Simulation summary

Task: estimate the PBE+D3(BJ) result for trigonal ordered Sn$_{0.75}$Ge$_{0.25}$S$_{0.5}$Se$_{1.5}$ in P$\bar{3}$m1 (-1.6% (0001) biaxial strain).
Answer: strain along the (0001) plane normal 1.699 %